linear response in PBEsol predicts that scandium cobalt boride (ScCoB4) [#55] has an electron-phonon coupling λ of 0.35.
linear response in r2SCAN gives scandium platinum silicide (ScPtSi) [#62] an electron-phonon coupling λ of 0.40.
linear response in r2SCAN predicts that HfZrN2 [P63/mmc] has an electron-phonon coupling λ of 0.11.
linear response in r2SCAN gives TiNb4MoSn2 intermetallic [#115] an electron-phonon coupling λ of 1.82.
linear response in r2SCAN predicts that LiTiAl6 intermetallic [#225] (spin-orbit: if heavy) has an electron-phonon coupling λ of 0.29.
linear response in r2SCAN gives Zr2CO [#141] an electron-phonon coupling λ of 0.66.
linear response in r2SCAN predicts that TmZnGa intermetallic [#186] has an electron-phonon coupling λ of 0.10.
linear response in r2SCAN gives scandium hafnium nitride (ScHf5N5) [#12] an electron-phonon coupling λ of 0.53.